DFT results

RPBE predicts that TaNbC2 (No. 12) (remark: doubtful: it includes the strain energy of another functional's geometry) has a ΔHf of -0.65 eV per atom.